According to DLPNO-CCSD(T)/CBS//B3LYP-D4 plus ωB97M-V/SMD solvation, Si–N bond cleavage in Si(NH2)(OH)2-NHSiH3 (silicon nitride cluster model) via acid hydrolysis with aqueous H3O⁺ (3 additional explicit water molecules, 1 M etchant, associative mechanism) (remark: this method missed its lab check; the change with temperature is unreliable; ωB97M-V's Si-N barriers are far below those from measured etch rates) has a per-bond log10 TST rate (rate in s⁻¹) for 1 M etchant at T = 80 °C of 9.0 and a per-bond log10 TST rate (rate in s⁻¹) for 1 M etchant at T = 160 °C of 7.7.
According to rev-vdW-DF2, SiH3Cl* on Ni/Si-terminated NiSi(111) with Si* preadsorbed at 2.6 nm⁻² (cell cross-section 1.16 nm^2) has an adsorbate net charge from Bader charge analysis of -0.04 e, an adsorbate-induced work function change of -0.14 eV and a highest harmonic vibrational frequency of the adsorbate of 2190 cm-1.
At the scalar-relativistic r2SCAN level, an isolated neutral S–Sn atom pair (lowest electronic state found, unrestricted calculation) shows a net number of unpaired electrons at 1.2 Å of 0.00, a net number of unpaired electrons at 1.3 Å of 0.00, a net number of unpaired electrons at 1.4 Å of 0.00, a net number of unpaired electrons at 1.5 Å of 0.00, a net number of unpaired electrons at 1.6 Å of 0.00 and a net number of unpaired electrons at 1.8 Å of 0.00.
According to rev-vdW-DF2, NHN/ε-TaN(10-11) (N-terminated surface) (remark: this method missed its lab check) has a reaction energy of formation from gaseous NH3 and gaseous H2 of -0.74 eV.
At the PBE0-D3(BJ)//ωB97X-D3(BJ) level, the dissociative attachment process e + WO2(OH) → O⁻ + WO(OH) in the gas phase (remark: not checked against measurements) shows a thermochemical threshold at 0 K of 5.67 eV.
At the DFT (r2SCAN) level, antipolar ZrO2 (orthorhombic, Pbca, No. 61) with cation-site occupancies of 12.5% Al and 6.25% Ge and a compensating O-site vacancy fraction of 3.12% (zero external stress, random alloy modelled by one Zr26Al4Ge2O62 SQS) (remark: not checked against measurements) shows a shortest axis of the pseudocubic unit cell of 5.004 Å, an intermediate pseudocubic lattice parameter of 5.079 Å and a length of the longest pseudocubic cell edge of 5.219 Å.
According to hybrid DFT (HSE06), wurtzite AlN with Mg on 16.7% of the cation sites and Si on 16.7% of the cation sites (stress-free, one quasi-random Al32Mg8Si8N48 cell, single domain) (remark: not checked against measurements) has an e33 of 1.45 C/m2, an e31 of -0.58 C/m2, an e15 of -0.31 C/m2 and an effective piezoelectric stress coefficient e31,f of a clamped film of -1.03 C/m2.
According to LAK on r2SCAN geometries, a Zn atom (neighbours O at 1.91, 1.94 and 1.97 Å; nearest metal Ga at 2.91 Å; 1.96 Å from the defect) at an O vacancy (charge +1; the missing O was bonded to 2 Ga and 1 Zn; nearest metals Ga at 1.8 Å, Zn at 2.0 Å, Ga at 2.7 Å, Ga at 3.5 Å and Ga at 3.6 Å) in amorphous ternary oxide containing gallium and zinc in a mole ratio of 1 to 1 (remark: a learned potential made the glass; this form is never the stable one in HSE06) has a s contribution to the local spin moment in the PAW sphere of 0.010 electrons, a p-projected spin density integrated over the atomic PAW sphere of 0.018 electrons and a d spin density integrated over the atom's PAW sphere of 0.012 electrons.
According to r2SCAN+rVV10, the reaction H2O(g) → O(surface) + H2(g) on initially bare Ru(0001), after adsorbing 7.9 O per nm² (0.76 nm² cell) (remark: this method missed its lab check) has a coverage-averaged reaction energy, 0 → this coverage of -0.44 eV.
At the r2SCAN ΔSCF on r2SCAN+rVV10 geometries level, a surface Ru atom (bonded to H, 6 Al and 4 Ru; level with the adsorbate-free surface's top heavy atom; one of 2 alike) beside reacted Ru(EtCp)2 (split into C14H17Ru (on Al and Ru) and H (on Ru)) on bare RuAl(110) surface (adsorbed at a surface density of 1.00 × 10¹⁴ per cm²) (remark: its lab check passed, but had no case like this; other products may be lower) shows a Ru 3d5/2 chemical shift referenced to the substrate's own Ru 3d5/2 line of -0.06 eV, a Ru 3d5/2 CLS in the initial-state approximation, relative to the substrate peak of -0.02 eV and a final-state term of ΔEB(Ru 3d5/2) relative to the substrate peak of -0.04 eV.
According to rev-vdW-DF2, Fe on Mo's site beside a vacancy of S in free-standing monolayer 2H-MoS2 (remark: its spin or shape changed in this method; such values missed their lab check) has a charge-state transition level (+1/0) referenced to the VBM of 0.14 eV, a donor ionization energy (+1/0) of 1.59 eV and a (+1/0) transition level referenced to vacuum of -6.02 eV.
According to B2GP-PLYP-D3(BJ)//ωB97X-D3(BJ), gaseous Mo(NMe2)3⁻ (triplet, anion of: tris(dimethylamido)molybdenum) (remark: spin-contaminated; an electronic state is unsure) has a ΔEel(triplet → quintet) of 0.28 eV.